Simulation summary

Within r²SCAN, the (001) surface of CeRuSn (C2/m) (4.8 Å film) is found to have a vacuum work function of 3.68 eV.

Within r²SCAN, a neutral Ni-site vacancy (next to 10 Ni and 2 Zn) in intermetallic Ni₇Zn (Fm3̄m, No. 225) (cell size N_atoms = 32) is found to have an electronic DOS in a window of about ±0.4 eV centered on the Fermi energy of 0.990 states/eV per atom, a spin polarization around the Fermi energy of -65.55 %, a total spin magnetic moment of the cell of 16.75 μB and a maximum local spin moment of 0.825 μB.